First-principles data

The etch step CHF3(g) → CHF2 (on 1 Si) + F (on 1 Si) (CHF3 breaking its C-F bond) on p(2×2) asymmetric-dimer reconstruction of bare Si(100) (cell area 1.18 nm²) was studied in rev-vdW-DF2//r2SCAN+rVV10 (remark: not checked against measurements; its electronic state is in doubt), where its reaction energy (from the separated reactants to the product, at the best site found) equals -2.45 eV.
the dissociation of adsorbed H2O into adsorbed OH and H on O-covered, Si-terminated tetragonal MoSi2(112) (7.3 O nm⁻²) (A = 1.24 nm²) was studied in optB88-vdW//rev-vdW-DF2 (remark: not checked against measurements; the surface itself rearranges; the layer rearranges into a lower form than its reference; the layer has a lower arrangement that the search missed; may include a further rebuilding of the surface), where its reaction energy (each species adsorbed separately) equals -1.25 eV.
Within RPBE//rev-vdW-DF2, PtF5* -> PtF4* + F* on PtSi(011) with Si termination, in the b < a < c setting (remark: this method puts whole depositions too far uphill) is found to have a reaction energy (each species adsorbed separately) of -3.06 eV.
the loss of one H atom from adsorbed CH3CHC(C)O to the Ru(10-15) surface, leaving CH2CHC(C)O* and H* was studied in r2SCAN+rVV10//rev-vdW-DF2 (remark: not checked against measurements), where its reaction energy (each species adsorbed separately) equals -0.35 eV.